Simulation summary

- Y2GeSe (I41/amd): r2SCAN+rVV10 occupation n_4d per Y atom 2.0, occupation n_4s per Ge atom 1.4, barycentre of the filled part of the Ge 4s band referenced to the Fermi energy -7.84 eV, occupation n_4p per Ge atom 3.3, barycentre of the filled part of the Ge 4p band referenced to the Fermi energy -1.37 eV, occupation n_4p per Se atom 4.6
- YPt4Ga2Al (R-3m): DFT-r2SCAN bandgap calculated with spin–orbit coupling (SOC) 0.00 eV
- brucite Mg(OH)2 (P-3m1): DFT-HSE06 calculated band gap 6.45 eV
- CuAu6Al2 (Fmmm): DFT-r2SCAN occupation n_3d per Cu atom 9.8, barycentre of the filled part of the Cu 3d band referenced to the Fermi energy -2.82 eV, occupation n_5d per Au atom 9.7, barycentre of the filled part of the Au 5d band referenced to the Fermi energy -5.12 eV, occupation n_3p per Al atom 2.5, barycentre of the filled part of the Al 3p band referenced to the Fermi energy -4.84 eV
- PrNi3 (R-3m): DFT-r2SCAN bulk modulus 130 GPa
- AcCrMoO6 (P312): r2SCAN+U occupation n_3d per Cr atom 4.1, barycentre of the filled part of the Cr 3d band referenced to the valence band edge Ev -2.25 eV, occupation n_6d per Ac atom 0.9, barycentre of the filled part of the Ac 6d band referenced to the valence band edge Ev -4.09 eV, occupation n_5f per Ac atom 0.4, barycentre of the filled part of the Ac 5f band referenced to the valence band edge Ev -3.36 eV
- PbInPuBr6 (P-31c): r2SCAN+rVV10 shifted to the HSE06 gap ordinary refractive index at 589 nm 2.05, c-axis refractive index at 589 nm 2.00
- BaMg12 (I4/mmm): DFT-r2SCAN nearest-neighbour Mg–Mg distance 2.97 Å, shortest Ba–Mg distance 3.77 Å
- MgPdGa (P-6m2): DFT-r2SCAN product of resistivity and electron mean free path along the least favourable axis 19.3 ×10⁻¹⁶ Ω m²
- TiSb (P63/mmc), 121Sb Mössbauer spectrum: DFT-r2SCAN mean isomer shift δ with respect to InSb 1.31 mm/s
- hollandite KIr4O8 (C2/m): DFT-r2SCAN C44 58.5 GPa, C55 16.1 GPa, C66 54.8 GPa, C15 35.3 GPa, C25 15.1 GPa, C35 -3.2 GPa
- C15H16AlN3O (P-1): r2SCAN+rVV10 shifted to the HSE06 gap absorption threshold for vertical transitions at α = 1 μm⁻¹ 3.09 eV, calculated absorption onset energy minus bandgap 0.07 eV, absorption threshold for vertical transitions at α = 10 μm⁻¹ 3.21 eV, optical absorption coefficient for vertical transitions at a wavelength of 589 nm 0.00 per μm, ideal solar cell efficiency η (thickness L = 0.5 μm, direct absorption) 3.5 %
- HfNi7 (Fm-3m): DFT-r2SCAN R(450 nm) 52 %, R(550 nm) 55 %, R(633 nm) 60 %, R(650 nm) 61 %
- La3CuSiS7 (P63): DFT-r2SCAN effective hole mass parallel to the ab plane 2.8 m0, c-axis hole effective mass 9.5 m0
- RbTlMgCl6 (P312): r2SCAN+rVV10 shortest Mg–Cl distance 2.51 Å, shortest Tl–Cl distance 2.60 Å, shortest Rb–Cl distance 3.24 Å
- NiRh2F12 (P-1): r2SCAN+U+rVV10 shifted to the HSE06 gap refractive index at 589 nm in a direction 31° from the b axis 1.98, refractive index at 28° from [001] at a wavelength of 589 nm 2.64, index of refraction at 589 nm along a principal axis tilted 41° from a 2.05